Computed values

rev-vdW-DF2//r2SCAN+rVV10 gives the reaction Mg* + 2 F* + HCl(g) → Mg vacancy + MgFCl(g) + HF(g) at a top Mg atom (originally bonded to 5 F) on MgF2(110) surface (1.58 nm² surface cell) (remark: r2SCAN+rVV10 missed its lab check on which materials etch) an overall reaction energy per removed atom of 5.28 eV.
ωB97M-V//r2SCAN+rVV10 predicts that the etch reaction HfF4(s) + 2 HCl(g) → HfF2Cl2(g) + 2 HF(g) of bulk HfF4 (C2/c) (remark: only r2SCAN+rVV10 has a lab check's verdict) has an overall reaction energy per removed atom of 3.14 eV.
ωB97M-V//r2SCAN+rVV10 gives the etch reaction AlF3(s) + NH3(g) → AlF2(NH2)(g) + HF(g) of bulk solid phase of AlF3 (R-3c) (remark: only r2SCAN+rVV10 has a lab check's verdict) an overall reaction energy per removed atom of 4.07 eV.
RPBE//r2SCAN+rVV10 gives the etch reaction NiF2(s) + CH4(g) → NiF(CH3)(g) + HF(g) of bulk solid phase of NiF2 (P42/mnm) (remark: only r2SCAN+rVV10 has a lab check's verdict) an overall reaction energy per removed atom of 2.81 eV.